Computed values

Crystal  Symmetry  Method  Result
Nb₂FeB₂  Cmmm, orthorhombic  r²SCAN  average partial charge on niobium by Bader partitioning 1.18 e; average partial charge on iron by Bader partitioning -0.38 e; average partial charge on boron by Bader partitioning -1.00 e
NbMo₂O₆  P4₂nm, tetragonal  r2SCAN+U  electron effective mass mn* (density of states) 2.8 m₀; electron effective density of states (Nc) at 300 K 1.1e+20 per cm³; energy difference from the first conduction band to the next with the same spin 0.64 eV; valence-band hole effective mass 2.7 m₀; density-of-states mass md* for holes 6.0 m₀; effective density of states for holes at T = 300 K 3.7e+20 per cm³
YTi₂Ge₂  I4/mmm, tetragonal  r²SCAN  maximum ρλ over the transport axes 35.4 ×10⁻¹⁶ Ω m²
NbNi2Al5  I4/mmm  r²SCAN  nearest-neighbour bond length d(Ni–Al) 2.39 Å; nearest-neighbour bond length d(Nb–Al) 2.79 Å
HfZrSi  Fmmm, orthorhombic  r²SCAN  enthalpy of formation -0.81 eV atom⁻¹
Pd₅Pt₂Zn  Pbam, orthorhombic  r²SCAN  imaginary dielectric function ε2 (interband only) at 3 eV 11; imaginary dielectric function ε2 (interband only) at 5 eV 4.8
Co₃Ti₃Te₂O₁₆  Cm, monoclinic  r2SCAN+U shifted to the HSE06 gap  computed absorption edge offset above Eg 0.05 eV; threshold energy for direct absorption of 10 per micrometer 3.18 eV; α at 589 nm (direct transitions only) 1.1 per μm; η_max of an ideal 0.5 μm thick solar cell (direct transitions only) 24.2 %
CoMnO₄  C2/m, monoclinic  r2SCAN+U+rVV10  hole effective mass at 3° from [101̄] 1.4 m₀; m*h,b 2.7 m₀; hole effective mass mh* at 22° from the (001) normal 4.4 m₀